DFT results

[PBE0-D3(BJ) on r²SCAN+rVV10 geometries] a-MgSiO3, reaction Mg-O + HCl → Mg-Cl + H-O of one molecule with one Mg-O bond, at one 1.92 Å bond picked as typical, with the attacked Mg bonded to 6 O, and the leaving O to 1 Si and 2 Mg at angles of 127° and 128° to the bond (remark: a learned potential made the glass): computed gap of the cell at Γ (before the molecule comes) = 6.43 eV
[PBE0-D3(BJ) on r²SCAN+rVV10 geometries] amorphous GeS2, reaction Ge-S + H2 → Ge-H + H-S of one molecule with one Ge-S bond, at one 2.22 Å bond picked as typical, with the attacked Ge bonded to 4 S, and the leaving S to 2 Ge at an angle of 106° to the bond (remark: a learned potential made the glass): computed gap of the cell at Γ (before the molecule comes) = 3.00 eV, computed gap of the cell at Γ (with the molecule beside it, before it reacts) = 3.01 eV, computed gap of the cell at Γ (at the transition state) = 3.05 eV, computed gap of the cell at Γ (in the product) = 3.06 eV
[PBE0-D3(BJ) on r²SCAN+rVV10 geometries] amorphous hydrogenated carbon (a-C:H) containing 36 at.% hydrogen (C96H54 model), reaction C=C + HBr → C(Br)-CH of one molecule with one C=C bond, at one 1.32 Å bond picked as typical, with the attacked C bonded to 3 C, and the double bond's other C to 3 C at angles of 116° and 126° to the bond (remark: the glass is a bond-switching model): computed gap of the cell at Γ (before the molecule comes) = 3.52 eV, computed gap of the cell at Γ (with the molecule beside it, before it reacts) = 3.38 eV, computed gap of the cell at Γ (at the transition state) = 3.33 eV, computed gap of the cell at Γ (in the product) = 3.41 eV